DFT results

## wurtzite aluminum nitride (space group #186), point defect As<sub>N</sub>, defect charge +1, spin magnetic moment 1 μ<sub>B</sub>
PBEsol (partly with r²SCAN force constants) + T-matrix results
remark: not checked against measurements; the defect's scattering is probably a little low; a charged defect's resonance can depend on the cell's size; leaves out scattering by the defect's spin or reorientation; from a small supercell, whose images affect the defect strongly; sensitive to a small gap between the defect's levels
lowest phonon resonance frequency (sharp or broad resonance) in the scattering phase shifts: 3.2 THz

## germanium-I, point defect Au<sub>Ge</sub>, q = -1
r²SCAN + T-matrix results
remark: not checked against measurements; rough, as its electronic state depends on the k-points; sensitive to a small gap between the defect's levels
lowest phonon resonance frequency (sharp or broad resonance) in the scattering phase shifts: 1.3 THz

## zinc-blende aluminum phosphide, point defect Sn<sub>P</sub>, q = -1
r²SCAN + T-matrix results
remark: not checked against measurements; the defect's scattering is probably a little low; a charged defect's resonance can depend on the cell's size
lowest phonon resonance frequency (sharp or broad resonance) in the scattering phase shifts: 2.5 THz

## zinc-blende GeSi, point defect Au<sub>i</sub>, ordered cell, defect charge +1
r²SCAN + T-matrix results
remark: not checked against measurements; the real, disordered material conducts heat much less well; rough, as an atom is too loosely held to be harmonic
lowest phonon resonance frequency (sharp or broad resonance) in the scattering phase shifts: 1.0 THz